At the DD-r²SCAN level, Si on Hf's site next to interstitial F in monoclinic HfO2 (P21/c) (in its lowest form at each charge) (remark: not checked against measurements) shows an algebraically smallest eigenvalue of Pij, the elastic dipole tensor, in the -1 charge state with EF at the valence-band edge (positive if the crystal expands) of 14.5 eV, a median eigenvalue of Pij for q = -1 and EF = Ev (positive = lattice expansion) of 21.6 eV and a largest principal elastic dipole component, q = -1, Fermi level referenced to and set at the VBM (positive sign for lattice dilation) of 23.2 eV.